First-principles data

We ran optB86b-vdW on r2SCAN geometries on bismuth impurity atoms dissolved in orthorhombic MoN (molybdenum mononitride) in Pnma, #62 (element-rich limits at μ_i = μ_i(pure element) or where a vacancy formation energy reaches zero, other compounds neglected) (remark: the same calculation in r2SCAN missed its lab check; the perfect host can distort, which makes this less sure; this route is in doubt) and found that its equilibrium activation energy of diffusion by Mo vacancies, from its most stable site (Mo-rich) is 3.08 eV and its equilibrium activation energy of diffusion by Mo vacancies, from its most stable site (N-rich) is 2.01 eV.